Calculated properties

H|Si2|CH3 at −1% strain with 15×10¹² holes per cm² by VASP (PBE, rigid bands) → bandgap Stark shift -11 meV, voltage on the gate -1.28 V, CET 1.69 nm
H/Ge₂Si₂/H stack (strain +1%, 6e12 electrons/cm²) by our DFT code (LDA, rigid bands) → bandgap Stark shift 69 meV, CET 1.80 nm